Computed values

r2SCAN+rVV10 gives the ligand transfer F* + AlCl2(CH3) → Cl* + AlFCl(CH3), which hands Cl to a top Al atom (originally bonded to 2 O and 2 F) on surface-fluorinated α-Al₂O₃(0001), 10.2 F nm⁻² (simulation cell with a 1.37 nm² cross-section parallel to the surface) (remark: not checked against measurements; the starting site has a lower form) an energy of the most strongly bound state found (relative to the separated reactants) of -1.99 eV and a reaction energy (from the most strongly bound state found to the separated products) of 1.95 eV.

DFT-r2SCAN gives diffusion of the Ti vacancy along the Σ5 (001) twist grain boundary in rock-salt TiN (remark: not checked against measurements) a segregation energy from the same defect in bulk TiN (negative if bound) of -0.92 eV.

ωB97M-V/C-PCM//B3LYP-D4 gives HF₂⁻ cleavage of Si-C in Si(OH)₃-C₂H₅(aq), a cluster model of a low-κ film as made or after plasma (associative attack at 1 molar etchant, with 3 more water molecules included explicitly) (remark: this method missed its lab check) a Gibbs energy barrier at 25 °C (largest rise from the reactants or any minimum reached first) of 165.5 kJ/mol and a log10 of the Eyring rate per bond in s⁻¹ (25 °C, 1 mol/L of etchant) of -16.2.

rev-vdW-DF2 predicts that the surface reaction HF(a) → F(a) + H(a) over Si-terminated NbSi₂(101̄2) precovered by F at 16.3 per nm² (1.53 nm² of surface per periodic cell) (remark: this method missed its lab check on clean surfaces' barriers; the surface itself rearranges; the layer has a lower arrangement that the search missed; the barrier may be too high, as the path starts above the reactants' lowest state; the layer rearranges into a higher form than its reference, and a lower one may exist; may include a further rebuilding of the surface) has an activation barrier from the adsorbed reactant of 1.20 eV.

DFT-r2SCAN gives the complex formed by Ag incorporated on the Zn sublattice and a H interstitial defect in zincblende zinc sulfide (F4̄3m, cubic) (minimum-energy configuration at every charge state) (remark: not checked against measurements) a relaxation volume (charge 0) of 15.3 Å³, a slope of the formation energy with tensile biaxial strain in the (001) plane (charge 0) of -61 meV/%, a slope of the formation energy with tensile strain under uniaxial stress along [110] (charge 0, minimum over orientations) of -35 meV/% and a slope of the formation energy with tensile strain under uniaxial stress along [110] (charge 0, maximum over orientations) of -27 meV/%.

r2SCAN molecular dynamics predicts that one impact of a neutral 5 eV H atom on monolayer of WSe2 (incident along the normal, on a line that passes 0.51 Å from Se at the top and 1.48 Å from W 1.7 Å below the top, slab at 0 K) (remark: not checked against measurements; one trajectory, not a mean) has an exit angle of the reflected H (from the normal) of 69 degrees and a scattering angle of the reflected H (from its incident direction) of 111 degrees.

r2SCAN on HSE06 geometries gives the complex formed by Sr incorporated on the Hf sublattice and a H interstitial defect in monoclinic hafnium oxide (charge 0, spin 1/2, about C1 symmetry, nucleus: Hf with 7 O at 2.03 to 2.28 Å, 3.91 Å from the atom with the most spin) (remark: this charge is never the stable one; the isotropic part lacks core polarization) an isotropic ¹⁷⁷Hf hyperfine coupling a of 6.00 MHz and an axial ¹⁷⁷Hf hyperfine coupling b (A∥ = a + 2b) of 3.53 MHz.

DFT (LDA) gives a bilayer of GaSe-type GaInS2 (S-Ga-In-S from the bottom) on SnSe2 sliding from AbC AbbA to AbC BccB stacking (sites labeled bottom to top, uppercase for anions and lowercase for cations, strained to the same lattice parameter) (remark: not checked against measurements) a peak interlayer shear stress (out of AbC AbbA stacking) of 413 MPa.